Formula	Space group	Case	Functional	Result	measured
Bi2Mo3O12	P21/c	-	HSE06	calculated direct band gap 3.71 eV; calculated band gap including spin-orbit coupling 3.46 eV; calculated E_g^dir (with SOC) 3.47 eV	band gap = 2.88 eV
RuPbTeO6	P312, trigonal	-	r2SCAN shifted to the HSE06 gap	refractive index n (λ → ∞) 2.34; clamped-ion dielectric permittivity ε(∞) 5.49; optical constant n at 589 nm 2.68; birefringence Δn at long wavelengths 0.222; 589 nm birefringence 0.561; energy at which direct absorption first reaches 1 per micrometre 2.00 eV	-
lead neptunium sulfide (Pb2Np3S8)	C2/m, monoclinic	237Np Mössbauer spectroscopy	r2SCAN+rVV10	average isomer shift relative to NpAl2 -4 mm/s	-
cobalt scandium bromide (CoSc6Br10)	P-1, triclinic	-	r2SCAN+rVV10	pressure derivative of the band gap -18.3 meV/GPa; calculated volume deformation potential of the band gap a_V 0.52 eV; calculated slope of the minimum direct gap vs. ln(V/V_0) 0.40 eV; d ln μ/d ln V of the magnetic moment μ 0.42; B 28.4 GPa	-
potassium nickel palladium fluoride (K2Ni3PdF12)	R-3m, rhombohedral	-	r2SCAN+U	hole effective mass in the ab plane 1.9 m_0	-
intermetallic Mg16PtAl12	Cm, monoclinic	-	r²SCAN	nearest-neighbour bond length d(Pt–Al) 2.57 Å; minimum Al–Al interatomic distance 2.64 Å; nearest-neighbour bond length d(Mg–Pt) 2.77 Å; nearest-neighbour bond length d(Mg–Al) 2.82 Å; minimum Mg–Mg interatomic distance 2.97 Å	-
intermetallic Ti5Rh4Pt	P4/mmm, tetragonal	-	r²SCAN	ω_p 3.62 eV; root-mean-square Fermi velocity 3.06 ×10⁵ m/s; product of resistivity and mean free path 13.2 ×10⁻¹⁶ Ω m²; plasma frequency along the direction where it is lowest 3.17 eV; max. plasma freq. 3.83 eV; electrical resistivity times electron mean free path (ρ·λ) for transport along the best axis 11.5 ×10⁻¹⁶ Ω m²	-
rubidium yttrium bismuth sulfide (Rb2YBiS4)	P2/m, monoclinic	-	r2SCAN+rVV10	K/G 1.69; P-wave velocity V_P 4.32 km s⁻¹; v_t 2.48 km s⁻¹; average sound velocity 2.76 km s⁻¹; Θ_D 271 K; minimum lattice thermal conductivity κ_min 0.56 W m⁻¹ K⁻¹	-
Ba4AsSe3	I4/mmm, tetragonal	-	r2SCAN+rVV10	mean Bader atomic volume of barium 28.8 Å³; mean Bader atomic volume of arsenic 45.1 Å³; mean Bader atomic volume of selenium 43.5 Å³	-
KFe3F9	Amm2	-	r2SCAN+U shifted to the HSE06 gap	refractive index n (λ → ∞) 1.54; clamped-ion dielectric permittivity ε(∞) 2.38; optical constant n at 589 nm 1.60; birefringence Δn at long wavelengths 0.060; 589 nm birefringence 0.131; energy at which direct absorption first reaches 1 per micrometre 1.29 eV	-
magnesium manganese selenide (MgMn3Se4)	Pmn21, orthorhombic	-	r2SCAN+rVV10	pressure derivative of the band gap -44.5 meV/GPa; calculated volume deformation potential of the band gap a_V 2.38 eV; d ln μ/d ln V of the magnetic moment μ 0.18; B 53.5 GPa	-
intermetallic CaRhAl4	Pmma, orthorhombic	-	r²SCAN	B_0 84 GPa	-